Calculated properties

1. monoclinic benzene (C6H6): DFT (LDA) (remark: doubtful) hole effective mass (harmonic mean over directions) 2.208 m0
2. Sc2S2Te in Immm, (001) plane strained biaxially by -1.5%: DFT (PBEsol) hole effective mass (harmonic mean over directions) 0.234 m0, total energy per atom referenced to zero strain 5.173 meV/atom, direction-averaged in-plane stress σ_ip (positive for tension) -2.199 GPa
3. Mg3Si2GeP6 in C2: hybrid DFT (HSE06) (remark: doubtful) hole effective mass (harmonic mean over directions) 0.715 m0
4. Ar in Im-3m, at 2 GPa: rVV10 (remark: doubtful) hole effective mass (harmonic mean over directions) 1.708 m0